We ran HSE06+BSE on ScAl$_2$BN$_4$ (R3m, No. 160) and found that its lowest direct exciton binding energy is 0.749 eV, its lowest optically allowed excitonic transition energy is 3.510 eV and its index of refraction n at a wavelength of 589 nm accounting for electron-hole attraction is 2.366.